{"formula": "B8 barium oxide", "case": "under biaxial strain of +1% in the (10-10) plane", "xc": "PET-OMAD-S+D3(BJ) (machine-learned potential)", "volume [Å³ per atom]": 20}
{"formula": "tetragonal ordered SrMg0.5Zn0.5", "sg": "P4/mmm, no. 123", "xc": "DFT-r2SCAN", "density of states within about 0.2 eV of the Fermi level [states/eV per atom]": 0.754, "mean Fermi velocity [10⁵ m/s]": 4.556}
{"formula": "orthorhombic MnAlSn", "sg": "Pnma, no. 62", "case": "under biaxial strain of -0.8% in the (001) plane", "xc": "DFT-r2SCAN", "energy relative to the unstrained cell [meV/atom]": 1.102, "mean in-plane stress, positive in tension [GPa]": -1.462}
{"formula": "trigonal InMnGaF6", "sg": "P312, no. 149", "case": "under biaxial strain of -3% in the (0001) plane", "xc": "DFT-HSE06", "remark": "without LO-TO splitting", "top optical phonon [cm⁻¹]": 517}
{"formula": "rhombohedral InB4NP4", "sg": "R3m, no. 160", "xc": "SG4", "energy of formation [eV per atom]": -0.3}
{"formula": "monoclinic GaAl2BSb4", "sg": "Pm, no. 6", "xc": "DFT-PBEsol", "remark": "without LO-TO splitting", "top optical phonon [cm⁻¹]": 522}
{"formula": "Li4BaBi2", "sg": "R-3m", "xc": "r2SCANh", "calculated band gap [eV]": 1.1}
{"formula": "full-Heusler TaFe2Al", "sg": "Fm-3m, no. 225", "case": "under biaxial strain of +2.4% in the (110) plane", "xc": "DFT-HSE06", "calculated band gap [eV]": 1.4}